Q: What does DFT (r2SCAN) give for rhombohedral Ga₂AlBP₄ (R3m, no. 160)?
A: The crystallographic density D_x is 3.435 g/cc, the mean distance to the closest neighbouring atom is 2.212 Å, the a-axis lattice constant is 3.709 Å, the c is 36.65 Å and the mean first-shell distance at the P site is 2.274 Å.

Task: estimate the r2SCAN+D3(BJ) result for rhombohedral Au₂AgAl (R-3m, no. 166).
Answer: calculated E_gap 0.00 eV

Task: estimate the rVV10 result for WRe2S5Te (P3m1).
Answer: atomic volume 19.5 Å^3/atom

Task: estimate the r2SCAN+rVV10 result for orthorhombic Y₂RuCoZn (Imm2, no. 44).
Answer: density of states N(E) averaged over approximately E_F ± 0.2 eV 0.697 states/eV per atom

Task: estimate the DFT-PBEsol result for trigonal Mg₄GeSiO₈ (P3m1, no. 156).
Answer: hole effective mass (harmonic mean over directions) 3.537 m_e, isotropic shear modulus μ (Hill approximation) 64.47 GPa, Hill Young's modulus E_H 163.0 GPa, C11 170.8 GPa and C12 75.33 GPa

Task: estimate the rVV10 result for trigonal Hf₃MoSe₅Te₃ (P3m1, no. 156) (remark: without LO-TO splitting).
Answer: highest phonon wavenumber at q = 0 (without LO–TO splitting) 227 cm⁻¹

Q: What does DFT-PBEsol give for beta-Al₂TiO₅ (-2% uniaxial strain along [001])?
A: The low-frequency dielectric constant is 13.1.

Q: What does DSH give for cubic CaSiO3 perovskite (Pm-3m) (+2% uniaxial strain along [001], other dimensions held)?
A: The calculated E_g (direct) is 7.960 eV.

Task: estimate the MACE-MPA-0 (machine-learned potential) result for tetragonal Pb₃SSeTe (I4mm, no. 107).
Answer: atomic volume 31.4 Å^3/atom

Task: estimate the DFT-PBEsol result for tetragonal Sr₃Sc₂O₆ (I4/mmm, no. 139) (-2.4% biaxial strain in the (001) plane) (remark: without LO-TO splitting).
Answer: highest phonon wavenumber at q = 0 (without LO–TO splitting) 657 cm⁻¹

Task: estimate the hybrid DFT (HSE06) result for tetragonal Zr₃W₂ (I4/mmm, no. 139).
Answer: bulk modulus K 111 GPa

Task: estimate the hybrid DFT (HSE06) result for TiAu2Sn (P4/mmm).
Answer: calculated E_gap 0.00 eV

Q: What does DFT-PBEsol give for tetragonal ordered Mg₀.₅Cd₀.₅Sc (P4/mmm, no. 123) (on the lattice of MgSc2In)?
A: The room-temperature resistivity is 31.7 μΩ-cm.

Q: What does vdW-DF2 give for monoclinic Ta₃Nb₃As₃Sb₂P (C2, no. 5) (remark: without LO-TO splitting)?
A: The highest phonon wavenumber at q = 0 (without LO–TO splitting) is 310 cm⁻¹.

Task: estimate the DFT (r2SCAN) result for rhombohedral CuGePS (R3m, no. 160).
Answer: frequency of the lowest Γ-point optical mode (negative values denote imaginary frequencies) 76.46 cm⁻¹

Q: What does DFT-PBEsol give for tetragonal AlB₂N₂P (I-4m2, no. 119) (+1.5% uniaxial strain along [110])?
A: The atomic volume is 9.4 Å^3/atom.

Q: What does optPBE-vdW give for monoclinic Mg₂CdSe₃ (Cc, no. 9)?
A: The atomic volume is 27.9 Å^3/atom.

Q: What does PET-MAD-S 1.6+D3(BJ) (machine-learned potential) give for trigonal HgAlSBr (P3m1, no. 156)?
A: The atomic volume is 27.0 Å^3/atom.

Task: estimate the DFT (r2SCAN) result for tetragonal Sn₂PbSi₅ (P-42m, no. 111) (-1.5% uniaxial strain along [001]) (remark: without LO-TO splitting).
Answer: highest phonon wavenumber at q = 0 (without LO–TO splitting) 427 cm⁻¹

Task: estimate the HISS result for orthorhombic Ti₆Nb₂VZn₃ (Cmmm, no. 65) (+1.2% biaxial strain in the (001) plane).
Answer: density of states N(E) averaged over approximately E_F ± 0.4 eV 0.831 states/eV per atom, energy relative to the unstrained structure 2.155 meV per atom and average in-plane stress (tensile positive) 1.690 GPa

Task: estimate the PET-OMat-S (machine-learned potential) result for tetragonal Ta₃Nb₄ (I4/mmm, no. 139).
Answer: bulk modulus K 176 GPa

Task: estimate the DFT-PBEsol result for MnP-type NiGe (+3% uniaxial strain along [010]).
Answer: calculated E_gap 0.00 eV

Task: estimate the DFT-PBEsol result for Pb3SiGe4 (Amm2).
Answer: density of states N(E) averaged over approximately E_F ± 0.2 eV 0.198 states/eV per atom, isotropic shear modulus μ (Hill approximation) 19.84 GPa, Hill Young's modulus E_H 52.18 GPa, polycrystalline Poisson's ratio ν (Hill average) 0.315, aggregate compressional wave velocity V_P 3.289 km s⁻¹ and transverse elastic wave velocity in the polycrystal 1.710 km s⁻¹

Task: estimate the hybrid DFT (HSE06) result for TaRuO4 (Cmmm).
Answer: atomic volume 11.3 Å^3/atom

Task: estimate the rev-vdW-DF2 result for orthorhombic Sr₂AgZn (Amm2, no. 38).
Answer: heat of formation -0.28 eV/atom

Q: What does SevenNet-0 (machine-learned potential) give for stannite-type CuMn₂InSe₄?
A: The frequency of the lowest Γ-point optical mode (negative values denote imaginary frequencies) is 47.38 cm⁻¹.

Q: What does DFT (r2SCAN) give for tetragonal AuInAg₂ (P4/mmm, no. 123)?
A: The ρλ along the c-axis is 13.12 10⁻¹⁶ Ω m².

Q: What does PBE0 give for orthorhombic InAsO₄ (Cmcm, no. 63) (on the lattice of InVO4)?
A: The calculated E_gap is 3.93 eV.

Task: estimate the HISS result for tetragonal TaNiCu₂ (P4/mmm, no. 123).
Answer: frequency of the lowest Γ-point optical mode (negative values denote imaginary frequencies) 128.8 cm⁻¹

Q: What does rVV10 give for trigonal Sc₂O₂Se (P-3m1, no. 164) (-2% uniaxial strain along [0001]) (remark: without LO-TO splitting)?
A: The highest phonon wavenumber at q = 0 (without LO–TO splitting) is 493 cm⁻¹.

Task: estimate the MACE-MPA-0+D3(BJ) (machine-learned potential) result for monoclinic Cs₂AcLaTeS₃ (Pm, no. 6) (remark: without LO-TO splitting).
Answer: highest phonon wavenumber at q = 0 (without LO–TO splitting) 223 cm⁻¹

Task: estimate the WC result for trigonal MgCd₇SSe₇ (P3m1, no. 156) (remark: doubtful: it includes the strain energy of another functional's geometry).
Answer: heat of formation -0.67 eV/atom